B3LYP-D4/C-PCM with 12 explicit outer waters gives [Cr(C₁₀H₁₂N₂O₈)]- in aqueous media (octahedral, quartet, ligand bound by 2 amine N and 4 carboxyl O; ligand, in any protonation state: ethylenediaminetetraacetate) a mean Cr–O_carboxyl distance of 1.977 angstrom, an average Cr–N(amine) bond length of 2.083 angstrom, a number of solute–outer water hydrogen bonds with the solute as donor of 0.00 and a n_HB accepted from outer-shell waters of 8.